DFT results

We ran r²SCAN+rVV10 on CeSe4Br6 (P-1) and found that its 5d orbital population per Ce atom (occupied states) is 2.0, its 4f orbital population per Ce atom (occupied states) is 1.0, its occupied Ce 4f band center relative to the valence band maximum is -0.87 eV, its 4p orbital population per Se atom (occupied states) is 3.8, its 4p orbital population per Br atom (occupied states) is 5.3 and its occupied Br 4p band center relative to the valence band maximum is -1.34 eV.

When Mg2MoNi9 (R3m) is calculated with r²SCAN, the 4d orbital population per Mo atom (occupied states) is 5.4, the occupied Mo 4d band centre relative to E_F is -3.33 eV, the 3d orbital population per Ni atom (occupied states) is 8.9 and the occupied Ni 3d band centre relative to E_F is -1.95 eV.

We ran r²SCAN on TiNb3C4 (Cmmm) and found that its 3d orbital population per Ti atom (occupied states) is 2.7, its occupied Ti 3d band centre relative to E_F is -3.72 eV, its 4d orbital population per Nb atom (occupied states) is 3.9, its 2p orbital population per C atom (occupied states) is 3.3 and its occupied C 2p band centre relative to E_F is -4.26 eV.

We ran r²SCAN on AuZn6Ga (P-1) and found that its 4p orbital population per Ga atom (occupied states) is 3.4 and its occupied Ga 4p band centre relative to E_F is -3.81 eV.

We ran r²SCAN on La2NiPt3Ge4 (P-4m2) and found that its 5d orbital population per La atom (occupied states) is 2.2, its occupied La 5d band centre relative to E_F is -2.81 eV, its 4f orbital population per La atom (occupied states) is 0.2, its occupied La 4f band centre relative to E_F is -2.11 eV, its 3d orbital population per Ni atom (occupied states) is 8.9 and its occupied Ni 3d band centre relative to E_F is -1.67 eV.

We ran r²SCAN on CdAlRhO4 (P4_122) and found that its 2p orbital population per O atom (occupied states) is 5.1 and its occupied O 2p band center relative to the valence band maximum is -4.00 eV.

When Cs6Au2OCl2 (C2/m) is calculated with r²SCAN+rVV10, the 5p orbital population per Cs atom (occupied states) is 6.0, the occupied Cs 5p band center relative to the valence band maximum is -8.63 eV, the 5d orbital population per Au atom (occupied states) is 10, the occupied Au 5d band center relative to the valence band maximum is -2.42 eV, the 2p orbital population per O atom (occupied states) is 5.4 and the occupied O 2p band center relative to the valence band maximum is -0.08 eV.

We ran r²SCAN on Cr5Rh6Ir (Immm) and found that its 3d orbital population per Cr atom (occupied states) is 4.9, its occupied Cr 3d band centre relative to E_F is -1.98 eV, its 4d orbital population per Rh atom (occupied states) is 8.2, its occupied Rh 4d band centre relative to E_F is -2.90 eV, its 5d orbital population per Ir atom (occupied states) is 7.8 and its occupied Ir 5d band centre relative to E_F is -3.64 eV.